Computed values

BaSrAu10 (P6/mmm) (uniaxial strain ∥ [0001]: +1.6%) was studied in GGA-PBEsol (remark: doubtful: the k-mesh, or the interpolation on it, may be too coarse), where its strain energy Es equals 2.103 meV/atom and its longitudinal stress in uniaxial tension (+) or compression (−) equals 2.139 GPa.

Ge3Si (P-6m2) (uniaxial strain ∥ [0001]: +2%) was studied in PET-OMAD-S (machine-learned potential), where its strain energy Es equals 3.643 meV/atom and its longitudinal stress in uniaxial tension (+) or compression (−) equals 2.590 GPa.

Within PET-OMat-S (machine-learned potential), Ge3Hf3N8 (P-6) (-1% biaxial strain in the (0001) plane) is found to have a strain energy Es of 2.283 meV/atom and an average of the two in-plane principal stresses (tension taken as positive) of -2.452 GPa.

Within LDA, In4Sb3P (P-43m) (uniaxial strain ∥ [110]: +0.75%) is found to have a strain energy Es of 0.316 meV/atom and a longitudinal stress in uniaxial tension (+) or compression (−) of 0.453 GPa.

Within GGA-PBE, W2MoSi6 (C222) (uniaxial strain ∥ [100]: +0.8%) is found to have a strain energy Es of 0.959 meV/atom and a longitudinal stress in uniaxial tension (+) or compression (−) of 2.878 GPa.

Within MEAM (force field), CoCu (P-6m2) (-1.6% uniaxial strain along [11-20]) is found to have a strain energy Es of 1.947 meV/atom and a longitudinal stress in uniaxial tension (+) or compression (−) of -3.405 GPa.

WMo (Cmmm) (+4.5% biaxial strain in (010), no Poisson relaxation) was studied in CHGNet 0.3.0 (machine-learned potential), where its strain energy Es equals 112.1 meV/atom and its average of the two in-plane principal stresses (tension taken as positive) equals 21.34 GPa.

CaF2-type cobalt disilicide (shear strain of +6.75% between the [110] and [001] directions) was studied in GFN1-xTB (tight binding), where its strain energy Es equals 10.86 meV/atom and its shear stress σs equals 3.718 GPa.